Computed values

hcp Y in P63/mmc, (10-10) surface, 6.2 Å film
functional: DFT-PBEsol
E_surf: 1.01 J m-2

willemite-II Si3N4 in I-43d, B substituting for Si, 1 in 12
functional: HSE03
calculated largest spacing between adjacent energy levels near the Fermi level: 4.603 eV
calculated energy of the lowest unoccupied state relative to the highest occupied state: 0.000 eV
net magnetic moment of the simulation cell (spin only): 1 μ_B
largest atomic spin magnetic moment: 0.089 μ_B
observed: undoped Si3N4 (amorphous): band gap 5.0 eV (stoichiometric)

Zr3NbC4 in R-3m, no. 166, S_C defect (next to 6 Zr), 1/16 substitution
functional: WC
remark: doubtful: it includes the strain energy of another functional's geometry
substitutional energy: -1.17 eV

CsK3I2Br2 in I4/mmm, no. 139
functional: vdW-DF
remark: doubtful
hole effective mass (harmonic mean over directions): 1.066 m_e

MnCoNi2 in Pmmm, (110) surface, 8.1 Å film
functional: DFT-PBEsol
remark: not the ground state
avg. NN distance r_NN: 2.401 angstrom
slab thickness between the outermost nuclei: 6.596 angstrom
min. internuclear distance: 2.381 angstrom

ScInO3 in R3c, no. 161
functional: B3LYP
remark: doubtful: it includes the strain energy of another functional's geometry
In2O3–Sc2O3 mixing energy (R-3c endmembers as reference): 15.84 meV atom⁻¹

Ba2LaNbO6 in C2/m, no. 12, (010) face, 6.1 Å thick
functional: DFT-PBEsol
E_vac − E_CBM: 1.60 eV

Ga2AlPAs2 in I-4m2, neutral P-on-Ga antisite, 30-atom cell
functional: DFT-PBEsol
average outward movement of the atoms coordinating the defect site: 0.041 angstrom
largest displacement of a host atom: 0.143 angstrom

In3NP2 in Pm, no. 6
functional: DFT-r2SCAN
calculated electronic band gap: 0.00 eV

Ge3SSeTe in P3m1, (11-20) surface, 9.9 Å film
functional: DFT-PBE
E_vac − E_CBM: 4.04 eV

CuCrO2 in C2/m
functional: LAK
calculated largest spacing between adjacent energy levels near the Fermi level: 2.042 eV
calculated energy of the lowest unoccupied state relative to the highest occupied state: 2.042 eV
observed: CuCrO2 (R-3m): band gap 3.2 eV

hexagonal InGaO3 in P63/mmc
functional: HSE06@PBE
calculated largest spacing between adjacent energy levels near the Fermi level: 3.170 eV
calculated energy of the lowest unoccupied state relative to the highest occupied state: 3.170 eV
observed: InGaO3 (β-Ga2O3 type, C2/m): band gap 3.3 eV (approximate)

zinc-blende AlAs in F-43m
functional: PBE+D3(BJ)
K_0: 72 GPa
observed: bulk modulus 77 GPa (zincblende)

GaAlP2 in P3m1, no. 156, Hg_Al defect (site 2 of 3), 1/9 substitution
functional: DFT (LDA)
remark: doubtful: it includes the strain energy of another functional's geometry
substitutional energy: 2.32 eV

Zn3S2Se in R3m, no. 160, (11-20) face, 3.9 Å thick
functional: DFT-PBEsol
calculated lowest direct bandgap: 2.937 eV

WMoSe4 in P-6m2, no. 187, Se_W^{0} defect, 24 atoms per supercell
functional: r²SCAN+D3(BJ)
remark: doubtful
net magnetic moment of the simulation cell (spin only): 0.126 μ_B
largest atomic spin magnetic moment: 0.089 μ_B

CuPt-ordered GaAlAs2 in R3m, Cd substituting for Al, 1 in 7
functional: DFT-PBE
lattice constant a: 4.068 angstrom
length of lattice vector c: 20.05 angstrom
average bond length at the dopant site (4 nearest neighbors): 2.620 angstrom
volume change per atom: 1.489 %

CuAl4 in C2/m, no. 12, (001) face, 17.8 Å thick
functional: DFT-PBE
N(E) within ~0.2 eV of E_F: 0.356 states/eV per atom

HfTaNb2C4 in Cmmm, no. 65, O_C defect (next to 2 Hf, 2 Nb and 2 Ta), 25% O substitution
functional: LAK
N(E) within ~0.4 eV of E_F: 0.264 states/eV per atom

B2 KCl in Pm-3m, (110) surface, 10.6 Å film
functional: r²SCAN+D4
E_vac − E_CBM: 0.75 eV
observed: KCl (Fm-3m): electron affinity 0.38 eV (single crystal, additively coloured crystal with K colloids, 300-450 C, assuming metal work function 2.2 eV, electronic conductivity temperature dependence)

SnPbS2 in P4/mmm, no. 123
functional: DFT-r2SCAN
volume: 25.7 Å^3/atom

Hf2ZrS4Te2, Te_Hf^{0} defect in a sheet, 36 atoms per supercell
functional: HSE06@PBE
calculated largest spacing between adjacent energy levels near the Fermi level: 1.564 eV
calculated energy of the lowest unoccupied state relative to the highest occupied state: 1.564 eV

BaSr2O3 in P-3m1, neutral Sr vacancy, 24-atom cell, from the pure elements
functional: DFT-PBE
remark: doubtful: it includes the strain energy of another functional's geometry
formation energy: 7.04 eV

TiTaRe2 in Fm-3m, no. 225, W_Ti defect, 1/8 substitution
functional: DFT-PBE
N(E) within ~0.4 eV of E_F: 0.474 states/eV per atom